Formula, Case, Theory, Remark, Peak cross-section of the O K-edge absorption (1st of 2 peaks) [Mb], Peak cross-section of the O K-edge absorption (2nd of 2 peaks) [Mb]
non-crystalline InGaZnO4, "O atom (neighbours Ga at 1.87 Å (which has 5 O), Ga at 1.91 Å (4 O), In at 2.19 Å (5 O), In at 2.38 Å (6 O)), defect-free, melt-quenched sample 3, broadened by 1 eV, energy scale aligned to the experimental peak of ZnO", r2SCAN with half a core hole, not checked against measurements; a learned potential made the glass, 1.15, 0.82